{"compound": "Pb5STe4", "space_group": "C2/m", "system": "(010) surface, 9.0 Å film", "method": "PET-OMat-S (machine-learned potential)", "surface energy [J/m²]": 0.2}
{"compound": "LaZnIn", "space_group": "P63mc", "system": "Cd substituting for Zn, 1 in 8", "method": "LDA", "density of states within about 0.4 eV of the Fermi level [states/eV per atom]": 0.384}